Co8Ag (I4/mmm, no. 139) was studied in PBEsol, where its density of electronic states g(E) within roughly 0.2 eV on either side of the Fermi level equals 1.177 states/eV per atom, its spin polarisation near the Fermi level equals -73.60 % and its maximum atom-resolved spin moment equals 1.767 Bohr magnetons.
Zr6GeSb2 (P-62m, no. 189) (ordered P-62m structure with 42% unlike-atom pairs) was studied in r²SCAN, where its atomic volume equals 22.1 Å3/atom.